DFT results

HSE run on Sr2BiV3O11 [P-1, no. 2], vanadium on the bismuth site finished: (2+/+) defect level above the top of the valence band = 1.06 eV, (2+/+) defect level below the bottom of the conduction band = 2.98 eV, (+/0) defect level above the top of the valence band = 1.82 eV, (+/0) defect level below the bottom of the conduction band = 2.23 eV, (0/-) defect level above the top of the valence band = 3.48 eV, (0/-) defect level below the bottom of the conduction band = 0.56 eV
HSE run on Dy3CuGeSe7 [P63], Ge vacancy (remark: 4f levels left out) finished: (2+/+) defect level above the top of the valence band = 0.69 eV, (2+/+) defect level below the bottom of the conduction band = 1.34 eV, (+/0) defect level above the top of the valence band = 0.85 eV, (+/0) defect level below the bottom of the conduction band = 1.19 eV, (0/2-) defect level above the top of the valence band = 0.98 eV, (0/2-) defect level below the bottom of the conduction band = 1.05 eV
DD-RSH-CAM run on Ag3Cu3P2S8 [P1, no. 1], hydrogen in an interstitial position finished: (+/-) defect level above the top of the valence band = 1.66 eV, (+/-) defect level below the bottom of the conduction band = 1.12 eV
r2SCAN with HSE06 band edges run on lead zirconate (PbZrO3) [Pbam, no. 55], iron on the zirconium site finished: (+/0) defect level above the top of the valence band = 0.67 eV, (+/0) defect level below the bottom of the conduction band = 3.18 eV, (0/-) defect level above the top of the valence band = 0.84 eV, (0/-) defect level below the bottom of the conduction band = 3.02 eV, (-/2-) defect level above the top of the valence band = 2.79 eV, (-/2-) defect level below the bottom of the conduction band = 1.06 eV